{"formula": "Mg2AlO2(BO3)", "sg": "P2/m", "xc": "r²SCAN", "calculated density [g cm⁻³]": 3.43, "energy relative to competing phases [meV atom⁻¹]": 9, "energy of cohesion [eV/atom]": 6.06}
{"formula": "β-beryllia", "xc": "r²SCAN", "calculated density [g cm⁻³]": 2.92, "energy of cohesion [eV/atom]": 6.28, "measured": "density = 2.69 g/cm³ (beta, tetragonal); BeO (P63mc): cohesive energy = 280.55 kcal/mol (single crystal, atomization enthalpy at 298.15 K)"}
{"formula": "FeCrO₂(OH)₂", "sg": "No. 6", "xc": "r²SCAN+rVV10", "calculated density [g cm⁻³]": 4.51, "energy relative to competing phases [meV atom⁻¹]": 5, "energy of cohesion [eV/atom]": 4.82}
{"formula": "Nb₂Mo₂Co₇Ga₄", "sg": "No. 113", "xc": "r²SCAN", "calculated density [g cm⁻³]": 8.98, "energy relative to competing phases [meV atom⁻¹]": 71, "energy of cohesion [eV/atom]": 4.75, "Fermi-level density of states [per eV per atom]": 0.23}
{"formula": "Zr2Cr3B14", "sg": "P-6m2", "xc": "r²SCAN", "calculated density [g cm⁻³]": 5.07, "energy relative to competing phases [meV atom⁻¹]": 128, "energy of cohesion [eV/atom]": 6.12, "Fermi-level density of states [per eV per atom]": 0.21}
{"formula": "CaGeI₄", "sg": "No. 12", "xc": "r²SCAN+rVV10", "calculated density [g cm⁻³]": 4.53, "energy relative to competing phases [meV atom⁻¹]": 7, "energy of cohesion [eV/atom]": 3.09}
{"formula": "Mg(BF₄)I", "sg": "No. 143", "xc": "r²SCAN", "calculated density [g cm⁻³]": 3.02, "energy relative to competing phases [meV atom⁻¹]": 57, "energy of cohesion [eV/atom]": 4.60}
{"formula": "sodium tetrachloroferrate (NaFeCl₄)", "sg": "No. 19", "xc": "r²SCAN+U", "calculated density [g cm⁻³]": 2.32, "energy relative to competing phases [meV atom⁻¹]": -1}
{"formula": "CaMg2Bi2", "sg": "P-3m1", "xc": "r²SCAN", "calculated density [g cm⁻³]": 5.59, "energy of cohesion [eV/atom]": 2.72, "measured": "density = 5.8 g/cm³ (Al2CaSi2 type, direct density measurement)"}
{"formula": "CaU2TeO10", "sg": "P1", "xc": "r²SCAN", "calculated density [g cm⁻³]": 6.20, "energy of cohesion [eV/atom]": 5.80}
{"formula": "Er2Ir6B", "sg": "Fm-3m", "xc": "GGA-PBE", "calculated density [g cm⁻³]": 17.98, "energy relative to competing phases [meV atom⁻¹]": -51, "Fermi-level density of states [per eV per atom]": 0.44}
{"formula": "GdOs₃BeB", "sg": "No. 194", "xc": "r²SCAN", "calculated density [g cm⁻³]": 14.93, "energy relative to competing phases [meV atom⁻¹]": 178, "energy of cohesion [eV/atom]": 6.58, "Fermi-level density of states [per eV per atom]": 0.71}
{"formula": "KH₃PO₄Cl", "sg": "No. 143", "xc": "r²SCAN+rVV10", "calculated density [g cm⁻³]": 2.29, "energy relative to competing phases [meV atom⁻¹]": 25, "energy of cohesion [eV/atom]": 4.16}
{"formula": "CsFeSe₂", "sg": "No. 12", "xc": "r²SCAN+rVV10", "calculated density [g cm⁻³]": 4.65, "energy relative to competing phases [meV atom⁻¹]": -66, "energy of cohesion [eV/atom]": 3.75}
{"formula": "KAlS₂", "sg": "No. 15", "xc": "GGA-PBE", "calculated density [g cm⁻³]": 1.92, "energy of cohesion [eV/atom]": 3.91}
{"formula": "HfMnIr₂", "sg": "No. 47", "xc": "r²SCAN", "calculated density [g cm⁻³]": 16.30, "energy relative to competing phases [meV atom⁻¹]": 36, "energy of cohesion [eV/atom]": 6.75, "Fermi-level density of states [per eV per atom]": 0.27}
{"formula": "LaCd₄Bi₄", "sg": "No. 164", "xc": "r²SCAN", "calculated density [g cm⁻³]": 7.64, "energy relative to competing phases [meV atom⁻¹]": 64, "energy of cohesion [eV/atom]": 2.17, "Fermi-level density of states [per eV per atom]": 0.30}
{"formula": "MgTi2Rh4Pd5", "sg": "P4/mmm", "xc": "r²SCAN", "calculated density [g cm⁻³]": 10.14, "energy relative to competing phases [meV atom⁻¹]": 9, "energy of cohesion [eV/atom]": 5.05, "Fermi-level density of states [per eV per atom]": 0.62}
{"formula": "PCl5", "sg": "R3m", "xc": "r²SCAN+D4", "calculated density [g cm⁻³]": 1.97, "energy relative to competing phases [meV atom⁻¹]": 24, "measured": "PCl5 (tetragonal, P4/n): density = 2.11 g/cm³"}
{"formula": "Ag₂Fe₃O₂F₇", "sg": "No. 46", "xc": "r²SCAN+U", "calculated density [g cm⁻³]": 5.11, "energy relative to competing phases [meV atom⁻¹]": 31}
{"formula": "Ag₂PdCl₅", "sg": "No. 2", "xc": "r²SCAN", "calculated density [g cm⁻³]": 4.53, "energy relative to competing phases [meV atom⁻¹]": 8, "energy of cohesion [eV/atom]": 2.67}
{"formula": "UBN", "sg": "No. 63", "xc": "GGA-PBE", "calculated density [g cm⁻³]": 12.56, "energy relative to competing phases [meV atom⁻¹]": -15, "energy of cohesion [eV/atom]": 7.00, "Fermi-level density of states [per eV per atom]": 1.25, "measured": "density = 12.39 g/cm³ (orthorhombic, X-ray density from lattice parameters, X-ray diffraction)"}
{"formula": "BaSm₂CoO₅", "sg": "No. 71", "xc": "r²SCAN+U", "calculated density [g cm⁻³]": 7.31, "energy relative to competing phases [meV atom⁻¹]": -30}
{"formula": "CaMn₂PtO₆", "sg": "No. 65", "xc": "r²SCAN+U", "calculated density [g cm⁻³]": 6.72, "Fermi-level density of states [per eV per atom]": 0.178}